Computed values

Formula & Case & Theory & Remark & Result \\
\hline
amorphous In-Zn oxide (In:Zn = 5:1) & O atom (neighbours In at 2.12 Å (which has 4 O), In at 2.14 Å (5 O), In at 2.29 Å (6 O), In at 2.36 Å (6 O); 2.42 Å from the defect) at an O vacancy holding two H (charge 0; as two H on metals; the missing O was bonded to 3 In; nearest metals In at 2.0 Å, In at 2.1 Å, In at 2.3 Å, In at 2.8 Å and In at 3.3 Å) & HSE06 on r2SCAN geometries & such values missed their lab check; a learned potential made the glass & quadrupole coupling C_Q of ¹⁷O 2.06 MHz; field-gradient asymmetry η 0.63 \\
amorphous Ga-Zn oxide (Ga:Zn = 5:1) & O atom (bonded to 2 Ga and 1 Zn at 1.81 to 1.94 Å) (the lower in coupling of 2 such), defect-free, quenched sample 1 & HSE06 on r2SCAN geometries & such values missed their lab check; a learned potential made the glass & quadrupole coupling C_Q of ¹⁷O -4.98 MHz \\
InGaZnO₄ in a low-density amorphous state at 4.75 g/cm³ & O atom (bonded to 1 In, 1 Ga and 1 Zn; 2.61 Å from the defect) at interstitial H (charge +1; as a hydroxyl; nearest metals Ga at 2.4 Å, In at 2.6 Å, Zn at 2.8 Å, Ga at 3.2 Å and Zn at 3.3 Å) & DFT-r2SCAN & such values missed their lab check; a learned potential made the glass & quadrupole coupling C_Q of ¹⁷O 4.98 MHz; field-gradient asymmetry η 0.47 \\
amorphous oxide with a metal composition of In:Ga:Zn = 2:1:1 & O atom (bonded to 1 In and 3 Zn; 3.91 Å from the defect) at interstitial H (charge +1; as a hydroxyl; nearest metals Zn at 2.5 Å, Ga at 2.5 Å, In at 2.6 Å, Ga at 2.7 Å and In at 2.8 Å) & HSE06 on r2SCAN geometries & such values missed their lab check; a learned potential made the glass; the sign means little, as η is near 1 & quadrupole coupling C_Q of ¹⁷O 2.75 MHz \\
amorphous oxide with a metal composition of In:Ga:Zn = 3:1:1 & O atom (bonded to 2 In and 2 Zn; 3.12 Å from the defect) at an O vacancy (charge 0; the missing O was bonded to 2 In, 1 Ga and 1 Zn; nearest metals In at 1.4 Å, Ga at 1.7 Å, Zn at 2.5 Å, In at 2.5 Å and In at 3.7 Å) & HSE06 on r2SCAN geometries & such values missed their lab check; a learned potential made the glass & quadrupole coupling C_Q of ¹⁷O 2.49 MHz \\
amorphous In-Ga-Zn oxide (In:Ga:Zn = 3:2:1) & O atom (bonded to 1 In, 1 Ga and 1 Zn; 3.78 Å from the defect) at an O vacancy (charge 0; the missing O was bonded to 2 In and 1 Zn; nearest metals In at 1.6 Å, In at 2.3 Å, Ga at 2.8 Å, Zn at 2.9 Å and Ga at 3.4 Å) & HSE06 on r2SCAN geometries & such values missed their lab check; a learned potential made the glass & quadrupole coupling C_Q of ¹⁷O -3.69 MHz \\
amorphous indium zinc oxide with an atomic In:Zn ratio of 1:1 & O atom (bonded to 2 In and 2 Zn at 2.04 to 2.10 Å), defect-free, melt-quenched sample 4 & LAK on r2SCAN geometries & such values missed their lab check; a learned potential made the glass; the sign means little, as η is near 1 & quadrupole coupling C_Q of ¹⁷O 2.80 MHz \\
amorphous oxide with a metal composition of In:Ga:Zn = 5:1:3 & O atom (bonded to 1 In and 2 Ga; 3.15 Å from the defect) at an O vacancy (charge +2; the missing O was bonded to 1 In, 1 Ga and 2 Zn; nearest metals Zn at 2.0 Å, Zn at 2.3 Å, In at 2.6 Å, Ga at 2.9 Å and Ga at 3.2 Å) & LAK on r2SCAN geometries & such values missed their lab check; a learned potential made the glass; includes a lasting rearrangement of the glass & quadrupole coupling C_Q of ¹⁷O 4.60 MHz \\
amorphous In-Ga-Zn oxide (In:Ga:Zn = 1:2:1) & O atom (bonded to 2 In and 1 Ga; 3.04 Å from the defect) at interstitial H (charge +1; as a hydroxyl; nearest metals Zn at 2.4 Å, Ga at 2.4 Å, In at 2.4 Å, Ga at 2.8 Å and In at 2.8 Å) & LAK on r2SCAN geometries & such values missed their lab check; a learned potential made the glass & quadrupole coupling C_Q of ¹⁷O 4.61 MHz \\
amorphous indium gallium oxide with an atomic In:Ga ratio of 3:1 & O atom (bonded to 4 In at 2.12 to 2.26 Å), defect-free, melt-quenched sample 1 & LAK on r2SCAN geometries & such values missed their lab check; a learned potential made the glass & quadrupole coupling C_Q of ¹⁷O 0.80 MHz \\
amorphous indium zinc oxide with an atomic In:Zn ratio of 1:3 & O atom (bonded to 2 In and 2 Zn; 3.54 Å from the defect) at an O vacancy holding one H (charge +1; as H on metal; the missing O was bonded to 1 In and 3 Zn; nearest metals Zn at 1.9 Å, Zn at 1.9 Å, Zn at 2.5 Å, In at 2.7 Å and In at 3.3 Å) & DFT-r2SCAN & such values missed their lab check; a learned potential made the glass; the structure isn't a minimum in HSE06 & quadrupole coupling C_Q of ¹⁷O -1.00 MHz; field-gradient asymmetry η 0.65 \\